Computed values

1. Al4CdP4Se (R3m), neutral aluminum monovacancy (VAl) (site 4 of 4), 40-atom supercell, referenced to the pure elements: hybrid DFT (HSE06) (remark: doubtful: it includes the strain energy of another functional's geometry) ΔE_f 5.7 eV
2. Pt8Mg (I4/mmm): EAM (force field) elastic tensor component C44 70.63 GPa, Poisson's ratio (Voigt–Reuss–Hill average) 0.396, polycrystalline longitudinal elastic wave velocity v_l 4.038 km s⁻¹, polycrystalline shear wave velocity 1.673 km s⁻¹, Debye temperature Θ_D from the average sound velocity 227.0 K
3. YCaO2Cl (C2/m), iodine substituting for chlorine (ICl), 1/6 substitution: DFT-PBEsol substitution energy 1.1 eV
4. CuCo2Nb (Fm-3m), (110) surface, 6.1 Å thin film: DFT (r2SCAN) average nearest-neighbor distance ⟨d_NN⟩ 2.434 Å, slab thickness between the outermost nuclei 4.270 Å, minimum distance between any two atoms 2.390 Å
5. SrGaN (P4/nmm), (100) surface, 3.8 Å film: mBEEF ionization potential 2.7 eV
6. AgPdPt2Sc4 (R-3m), neutral platinum-on-scandium antisite defect (PtSc) (14-fold site), 32-atom supercell: DFT (r2SCAN) density of states within about 0.4 eV of the Fermi energy 0.606 states/eV per atom
7. AgCsSe4 (P212121), (100) surface, 8.6 Å thin film: DFT-PBEsol average nearest-neighbor distance ⟨d_NN⟩ 2.587 Å, slab thickness between the outermost nuclei 8.923 Å, minimum distance between any two atoms 2.303 Å
8. W2GeSi3 (P21/m), (010) surface, 9.1 Å film: HSE03+SOC (remark: doubtful) density of states within about 0.2 eV of the Fermi energy 0.410 states/eV per atom
9. Hf2ScCaN4 (Imma), (110) surface, 4.6 Å thin film: DFT-PBEsol surface energy per unit area 1.4 J m-2
10. Ti5Se4 (I4/m), (110) surface, 20.3 Å thin film: DFT-PBEsol work function 3.6 eV
11. Bi2Si3O9 (P63/m), sulfur substituting for oxygen (SO) (next to 2 Si), 1/18 substitution: DFT-PBEsol substitution energy 3.9 eV
12. Na2ScSbTe4 (P2/m), Pb substituting for Sb, 1 in 4: hybrid DFT (HSE06) substitution energy 0.0 eV